## Cu (Fm-3m), Mn-Cl pair (Mn on Cu's site and Cl on Cu's site), 108-site supercell
r2SCAN results
Mn-Cl distance (in the most stable configuration found): 2.45 Å